1. rhombohedral Na$_3$VO$_4$·3H$_2$O [R3, no. 146]: DFT-r2SCAN phonon free energy F$_{ph}$(50 K) 153 meV/atom, phonon free energy F$_{ph}$(100 K) 151 meV/atom, phonon free energy F$_{ph}$(200 K) 144 meV/atom, phonon free energy F$_{ph}$(298 K) 131 meV/atom, phonon free energy F$_{ph}$(600 K) 62 meV/atom, phonon free energy F$_{ph}$(1000 K) -75 meV/atom
2. orthorhombic SnFeZnO$_4$ [Imma, no. 74]: r2SCAN+U E_above_hull 1 meV/atom, ρ 6.13 g/cm^3, formation enthalpy with spin-orbit coupling -1.739 eV atom⁻¹
3. orthorhombic Ba$_2$Ge$_2$Se$_5$ [Pnma, no. 62], temp. 300 K: r2SCAN+rVV10 frequency at which the normalised accumulated lattice thermal conductivity reaches 50% 26 cm^-1, frequency at which the normalised accumulated lattice thermal conductivity reaches 90% 64 cm^-1
4. cubic antiperovskite potassium auride oxide: r2SCAN+SOC (remark: The undoped crystal's own electrons and holes change the coefficient by 10 μV/K or more up to 10¹⁹ per cm³ at 600 K and up to 10²⁰ at 900 K, and the second set's often at heavier doping and lower temperature too. Those values, of which some even have their sign reversed, hang on the gap, and on giving electrons and holes the same relaxation time. r2SCAN usually makes a gap too narrow. HSE06 gives these bands a gap of 1.39 eV) intrinsic conductivity normalised by the relaxation time τ at 600 K 0.059 ×10¹⁸ per Ω m s, intrinsic conductivity normalised by the relaxation time τ at 900 K 0.76 ×10¹⁸ per Ω m s
5. orthorhombic MnKBr$_3$ [Pnma, no. 62]: r2SCAN+U+rVV10 constant-volume specific heat capacity at 298 K 0.364 J/g·K
6. CuGaSnS4 [I-4]: DFT-r2SCAN (remark: signs depend on the cell's orientation) Pockels tensor component r$_{63}$ (electronic part) 1.65 pm/V, Pockels tensor component r$_{41}$ (electronic part) 1.75 pm/V, Pockels tensor component r$_{13}$ (electronic part) -1.87 pm/V, Pockels tensor component r$_{51}$ (electronic part) -1.99 pm/V
7. MnTa2F12 [P-1]: DFT-HSE06 electronic dielectric constant 2.22, optical index n 1.49, birefringence magnitude 0.009, normal-incidence reflectivity from ε$_∞$ 0.039, electronic polarizability 14.1 Å³ per formula unit
8. tetragonal digallium triselenide (Ga$_2$Se$_3$) [I4$_1$md, no. 109]: r2SCAN+rVV10 and r2SCAN frequency of the most intense Raman mode 186 cm^-1, percent of the area under the Raman spectrum due to the strongest band 62, scattering efficiency of the strongest Raman line 1800 ×10⁻⁹ per cm per sr, total Raman scattering efficiency S 2900 ×10⁻⁹ per cm per sr, average electronic dielectric constant 5.59; vs experiment: Ga2Se3 (phase not stated): electronic permittivity 8.9
9. triclinic AuRuP$_2$O$_8$ [P-1, no. 2]: r2SCAN and HSE06 static dielectric constant ε$_0$ 9.0
10. trigonal IrGaFeO$_6$ [P-31c, no. 163]: r2SCAN+U (remark: may be too low, without LO-TO splitting) phonon cut-off frequency ν$_{max}$ 729 cm^-1
11. orthorhombic TaAlMg$_2$N$_4$ [Pmn2$_1$, no. 31], hole carriers: r2SCAN+SOC Seebeck coefficient S at T = 600 K and doping concentration 1e+18 cm⁻³ 774 μV K⁻¹, Seebeck coefficient S at T = 600 K and doping concentration 1e+19 cm⁻³ 576 μV K⁻¹, Seebeck coefficient S at T = 600 K and doping concentration 1e+20 cm⁻³ 381 μV K⁻¹, Seebeck coefficient S at T = 600 K and doping concentration 1e+21 cm⁻³ 201 μV K⁻¹
12. pyrochlore terbium ruthenate: DFT-r2SCAN mean phonon frequency 347 cm^-1, Θ$_D$ from the first moment of the phonon DOS 667 K, largest phonon band gap 7 cm^-1, zero-point energy correction 64.6 meV/atom, constant-volume specific heat capacity at 298 K 0.336 J/g·K
13. tetragonal GaInAg$_2$S$_4$ [I-4, no. 82], temp. 300 K: DFT-r2SCAN intragrain lattice thermal conductivity along a for a grain size of 100 nm 0.67 W/mK, lattice contribution to the thermal conductivity along b within one grain of size 100 nm 0.67 W/mK, c-axis κ$_{ph}$ within one 100 nm crystallite 0.60 W/mK
14. orthorhombic Mn$_2$LaSiN [Cmcm, no. 63]: DFT-r2SCAN La RMS displacement per axis at 0 K 0.033 Å, Mn RMS displacement per axis at 0 K 0.041 Å, Si RMS displacement per axis at 0 K 0.049 Å, N RMS displacement per axis at 0 K 0.059 Å
15. Ag2GeS3 [Cc]: DFT-r2SCAN (remark: signs depend on the cell's orientation) ionic contribution to the Pockels coefficient r$_{11}$ 4.10 pm/V, ionic contribution to the Pockels coefficient r$_{62}$ -1.23 pm/V, ionic contribution to the Pockels coefficient r$_{21}$ -1.46 pm/V, ionic contribution to the Pockels coefficient r$_{42}$ 0.94 pm/V, ionic contribution to the Pockels coefficient r$_{23}$ 0.09 pm/V, ionic contribution to the Pockels coefficient r$_{51}$ 1.94 pm/V
16. monoclinic PtCuBi$_2$O$_6$ [P2$_1$/c, no. 14], temp. 600 K: DFT-r2SCAN size of cubic forces relative to harmonic forces in per cent for classical thermal motion 22, four-phonon share of heat-carrying phonon scattering in per cent 9, Wigner coherence term as a percentage of total κ$_L$ 18